Calculated properties

formula, symmetry, theory, B0 [GPa]
Ag3BrI2, Imm2, PET-OMat-S (machine-learned potential), 26
TaRh, P21/m, BEEF-vdW, 224
Sc3Pd2Zn3Ga, P-6, MACE-MPA-0 (machine-learned potential), 84
Ni₅Mo, "Cmmm, #65", SevenNet-0 (machine-learned potential), 228